Relaxed structures from a DFT study of Rh on Co's site at the basal ⟨a⟩ edge dislocation in Co (P63/mmc)

They can include metastable forms and reference structures, such as a clean host or a free molecule. Learned potentials proposed many of the starting structures, and made any amorphous part.

The defect in the perfect supercell (Co255Rh, net moment 422.5 μB), relaxed in RPBE with the first 22 atoms held:
256
Lattice="20.1267 0 0 10.0633 16.312 0 0 0 8.7151" pbc="T T T"
Co 8.805 6.117 0.726
Co 11.321 6.117 0.726
Co 18.869 10.195 0.726
Co 21.385 10.195 0.726
Co 10.063 0 1.453
Co 10.063 4.078 1.453
Co 20.127 12.234 1.453
Co 10.063 2.039 2.905
Co 10.063 6.117 2.905
Co 20.127 10.195 2.905
Co 20.126 14.273 2.905
Co 8.805 6.117 5.084
Co 11.321 6.117 5.084
Co 18.869 10.195 5.084
Co 21.385 10.195 5.084
Co 10.063 0 5.81
Co 10.063 4.078 5.81
Co 20.127 12.234 5.81
Co 10.063 2.039 7.263
Co 10.063 6.117 7.263
Co 20.127 10.195 7.263
Co 20.126 14.273 7.263
Co 3.786 2.045 0.726
Co 6.296 2.041 0.726
Co 8.808 2.04 0.726
Co 11.32 2.04 0.726
Co 13.832 2.04 0.726
Co 16.343 2.044 0.726
Co 1.283 2.074 0.718
Co 18.847 2.073 0.718
Co 3.776 6.121 0.726
Co 6.291 6.117 0.727
Co 13.836 6.117 0.727
Co 16.351 6.121 0.726
Co 18.868 6.121 0.727
Co 21.387 6.121 0.727
Co 6.288 10.191 0.726
Co 8.805 10.192 0.727
Co 11.323 10.191 0.727
Co 13.84 10.191 0.726
Co 16.354 10.194 0.727
Co 23.9 10.195 0.727
Co 11.345 14.238 0.716
Co 28.91 14.241 0.718
Co 13.849 14.268 0.726
Co 16.36 14.271 0.726
Co 18.871 14.272 0.726
Co 21.384 14.273 0.726
Co 23.895 14.272 0.726
Co 26.407 14.268 0.726
Co 2.563 -0.001 1.447
Co 17.565 0 1.446
Rh 0.002 0 1.452
Co 5.049 0 1.452
Co 7.554 0 1.453
Co 12.572 0 1.452
Co 15.077 0 1.452
Co 2.52 4.086 1.455
Co 5.034 4.081 1.452
Co 7.548 4.079 1.452
Co 12.576 4.079 1.452
Co 15.09 4.08 1.452
Co 17.604 4.085 1.455
Co 20.125 4.086 1.452
Co 5.03 8.156 1.453
Co 7.546 8.155 1.452
Co 10.062 8.155 1.452
Co 12.578 8.154 1.452
Co 15.094 8.156 1.453
Co 17.609 8.157 1.452
Co 20.125 8.156 1.452
Co 22.641 8.157 1.452
Co 10.063 12.225 1.453
Co 12.584 12.226 1.455
Co 15.098 12.231 1.452
Co 17.612 12.233 1.452
Co 22.64 12.233 1.452
Co 25.154 12.231 1.452
Co 27.667 12.226 1.455
Co 2.52 2.039 2.907
Co 5.036 2.04 2.905
Co 7.551 2.04 2.905
Co 12.577 2.04 2.905
Co 15.092 2.04 2.905
Co 17.608 2.039 2.907
Co 20.127 2.072 2.933
Co 5.032 6.118 2.906
Co 7.548 6.117 2.905
Co 12.579 6.116 2.905
Co 15.095 6.117 2.906
Co 17.61 6.122 2.907
Co 20.127 6.121 2.908
Co 22.644 6.122 2.907
Co 7.547 10.19 2.907
Co 10.064 10.192 2.908
Co 12.581 10.19 2.907
Co 15.096 10.195 2.906
Co 17.611 10.195 2.905
Co 22.643 10.196 2.905
Co 25.158 10.195 2.906
Co 10.064 14.242 2.933
Co 12.584 14.274 2.907
Co 15.1 14.272 2.905
Co 17.614 14.272 2.905
Co 22.64 14.272 2.905
Co 25.155 14.272 2.905
Co 27.672 14.273 2.908
Co 3.785 0 3.631
Co 6.295 0 3.631
Co 8.806 0 3.632
Co 11.318 0 3.631
Co 13.83 0 3.631
Co 16.34 0 3.631
Co 3.775 4.079 3.631
Co 6.29 4.078 3.631
Co 8.805 4.078 3.631
Co 11.319 4.078 3.631
Co 13.834 4.078 3.631
Co 16.349 4.079 3.631
Co 18.862 4.085 3.634
Co 21.388 4.085 3.634
Co 6.288 8.155 3.631
Co 8.803 8.154 3.631
Co 11.32 8.154 3.631
Co 13.836 8.154 3.631
Co 16.351 8.157 3.631
Co 18.867 8.158 3.631
Co 21.383 8.158 3.631
Co 23.899 8.158 3.631
Co 8.799 12.227 3.634
Co 11.325 12.226 3.634
Co 13.839 12.233 3.631
Co 16.354 12.233 3.631
Co 18.869 12.233 3.631
Co 21.383 12.233 3.631
Co 23.898 12.234 3.631
Co 26.413 12.233 3.631
Co 1.277 -0.001 3.67
Co 18.85 -0.001 3.669
Co 1.263 2.045 5.094
Co 3.779 2.041 5.083
Co 6.294 2.04 5.084
Co 8.807 2.04 5.084
Co 11.32 2.04 5.084
Co 13.834 2.04 5.083
Co 16.349 2.041 5.083
Co 18.866 2.044 5.094
Co 3.775 6.119 5.084
Co 6.29 6.117 5.084
Co 13.837 6.117 5.084
Co 16.352 6.119 5.084
Co 18.869 6.121 5.087
Co 21.385 6.122 5.087
Co 6.289 10.194 5.084
Co 8.806 10.191 5.087
Co 11.322 10.191 5.087
Co 13.839 10.193 5.084
Co 16.354 10.195 5.084
Co 23.9 10.195 5.084
Co 8.803 14.268 5.094
Co 11.326 14.268 5.094
Co 13.843 14.271 5.083
Co 16.357 14.272 5.084
Co 18.871 14.272 5.084
Co 21.384 14.273 5.084
Co 23.898 14.273 5.083
Co 26.412 14.271 5.083
Co -0.001 0 5.813
Co 2.531 0 5.81
Co 5.039 0 5.809
Co 7.551 0 5.81
Co 12.574 0 5.809
Co 15.086 0 5.809
Co 17.594 0 5.81
Co 2.518 4.083 5.81
Co 5.032 4.079 5.809
Co 7.548 4.078 5.81
Co 12.577 4.078 5.809
Co 15.092 4.079 5.809
Co 17.606 4.083 5.809
Co 20.125 4.082 5.809
Co 5.03 8.156 5.81
Co 7.545 8.154 5.809
Co 10.062 8.153 5.809
Co 12.578 8.154 5.809
Co 15.093 8.156 5.81
Co 17.609 8.158 5.809
Co 20.125 8.158 5.809
Co 22.642 8.158 5.809
Co 7.543 12.229 5.81
Co 10.062 12.23 5.809
Co 12.581 12.229 5.81
Co 15.096 12.233 5.809
Co 17.611 12.233 5.809
Co 22.641 12.233 5.809
Co 25.155 12.233 5.809
Co 2.526 2.045 7.262
Co 5.038 2.041 7.262
Co 7.551 2.04 7.262
Co 12.576 2.04 7.262
Co 15.09 2.041 7.262
Co 17.603 2.045 7.262
Co 20.128 2.04 7.267
Co 5.033 6.118 7.263
Co 7.548 6.117 7.263
Co 12.579 6.116 7.263
Co 15.094 6.118 7.262
Co 17.609 6.122 7.263
Co 20.127 6.123 7.265
Co 22.645 6.122 7.263
Co 7.546 10.191 7.263
Co 10.064 10.189 7.264
Co 12.582 10.19 7.263
Co 15.097 10.194 7.263
Co 17.612 10.195 7.263
Co 22.642 10.196 7.263
Co 25.157 10.194 7.262
Co 10.065 14.272 7.268
Co 12.589 14.267 7.262
Co 15.102 14.271 7.262
Co 17.615 14.272 7.262
Co 22.64 14.272 7.262
Co 25.153 14.271 7.262
Co 27.666 14.267 7.262
Co 1.288 -0.001 7.957
Co 3.789 0 7.986
Co 6.296 0 7.988
Co 8.806 0 7.989
Co 11.318 0 7.988
Co 13.828 0 7.988
Co 16.337 0 7.987
Co 18.837 -0.001 7.958
Co 3.775 4.082 7.989
Co 6.29 4.079 7.988
Co 8.805 4.078 7.989
Co 11.319 4.078 7.988
Co 13.834 4.079 7.988
Co 16.349 4.082 7.989
Co 18.866 4.086 7.984
Co 21.384 4.086 7.984
Co 6.288 8.155 7.989
Co 8.804 8.154 7.988
Co 11.32 8.154 7.988
Co 13.836 8.154 7.988
Co 16.351 8.157 7.989
Co 18.867 8.158 7.988
Co 21.383 8.158 7.988
Co 23.899 8.157 7.988
Co 8.803 12.226 7.984
Co 11.322 12.225 7.984
Co 13.838 12.229 7.989
Co 16.354 12.232 7.988
Co 18.869 12.233 7.989
Co 21.383 12.233 7.988
Co 23.897 12.233 7.988
Co 26.413 12.229 7.989
